Simulation summary

According to r²SCAN, Cs2AsPS6 in Imm2 (remark: doubtful) has an orientationally averaged effective hole mass (harmonic average) of 1.577 mₑ.